Simulation summary

formula  case  theory  remark  bond dissociation energy at 0 K [eV]
the gas-phase dissociation Pd(allyl)2 → Pd(allyl) + allyl  -  PBE0-D3(BJ)//ωB97X-D3(BJ)  not checked against measurements  2.92
NbF4 + F channel of gas-phase NbF5 dissociation  -  ωB97M-V//ωB97X-D3(BJ)  not checked against measurements  5.23
gas-phase dissociation Zn(dmae) → Zn + dmae  dmae: 2-dimethylaminoethoxo  r2SCAN-D4//ωB97X-D3(BJ)  not checked against measurements  1.59
the gas-phase dissociation LuBr2 → LuBr + Br  -  PBE0-D3(BJ)//ωB97X-D3(BJ)  not checked against measurements  3.94
Rh(CO) + Br channel of gas-phase RhBr(CO) dissociation  -  r2SCAN-D4//ωB97X-D3(BJ)  not checked against measurements  3.02
gas-phase dissociation AlMe2(SH) → AlMe2 + SH  -  r2SCAN-D4//ωB97X-D3(BJ)  not checked against measurements  4.08
gas-phase dissociation MgCl(SMe) → Mg(SMe) + Cl  -  PBE0-D3(BJ)//ωB97X-D3(BJ)  not checked against measurements  4.63
IrOI + O channel of gas-phase IrO2I dissociation  -  CCSD(T)//ωB97X-D3(BJ)  not checked against measurements; some of this molecule's thresholds have a large triples correction; includes a large, rough spin-orbit shift; a ground state's spin is unsure  5.31
gas-phase dissociation SiH3(nBu) → SiH2(nBu) + H  -  B2GP-PLYP-D3(BJ)//ωB97X-D3(BJ)  not checked against measurements  3.86
gas-phase dissociation Ni(CNMe) → Ni + CNMe  CNMe: methyl isocyanide  r2SCAN-D4//ωB97X-D3(BJ)  not checked against measurements; the double hybrid and the other functionals disagree; an electronic state is unsure  1.92
the gas-phase dissociation Pt(CO)4 → Pt(CO)3 + CO  -  ωB97M-V//ωB97X-D3(BJ)  not checked against measurements  0.58
gas-phase dissociation CoEt(CO)3 → CoEt(CO)2 + CO  -  ωB97M-V//ωB97X-D3(BJ)  not checked against measurements  0.94
gas-phase dissociation Cu(acac)(PH3) → Cu(acac) + PH3  acac: acetylacetonato  ωB97M-V//ωB97X-D3(BJ)  not checked against measurements  1.30
the gas-phase dissociation SnH2(C2H4) → SnH(C2H4) + H  -  B2GP-PLYP-D3(BJ)//ωB97X-D3(BJ)  not checked against measurements  2.51
RhHCl + Cl channel of gas-phase RhHCl2 dissociation  -  r2SCAN-D4//ωB97X-D3(BJ)  not checked against measurements; a ground state's spin is unsure  3.37
the gas-phase dissociation AlBr3(CO) → AlBr3 + CO  -  CCSD(T)//ωB97X-D3(BJ)  not checked against measurements  0.44
the gas-phase dissociation SbH → Sb + H  -  B2GP-PLYP-D3(BJ)//ωB97X-D3(BJ)  not checked against measurements  2.41
the gas-phase dissociation RhF(CO)3 → Rh(CO)3 + F  -  r2SCAN-D4//ωB97X-D3(BJ)  not checked against measurements  4.31
gas-phase dissociation Mo(MeCp) → Mo + MeCp  -  PBE0-D3(BJ)//ωB97X-D3(BJ)  not checked against measurements  2.08
gas-phase dissociation nOctSH → CH3CH2CH2CH2CH2CH2CH2CH2 + SH  parent molecule: 1-octanethiol  CCSD(T)//ωB97X-D3(BJ)  not checked against measurements  3.14
gas-phase dissociation BH(OEt) → B(OEt) + H  -  r2SCAN-D4//ωB97X-D3(BJ)  not checked against measurements  2.63
gas-phase dissociation BH2Et → BHEt + H  -  ωB97M-V//ωB97X-D3(BJ)  not checked against measurements  4.47
dissociation of gaseous PCl2(SH) into PCl2 and SH  -  ωB97M-V//ωB97X-D3(BJ)  not checked against measurements  2.66
gas-phase dissociation GeMe3I → GeMe3 + I  -  PBE0-D3(BJ)//ωB97X-D3(BJ)  not checked against measurements  3.20